Si₂W (space group I4/mmm), migration of the rhodium interstitial
functional: r2SCAN
transition-state rhodium magnetic moment: 0 μB
relaxation volume ΔV_rel at the transition state: 26.7 Å^3
minimum Rh-Si distance at the transition state: 2.12 Å
minimum Rh-W distance at the transition state: 2.46 Å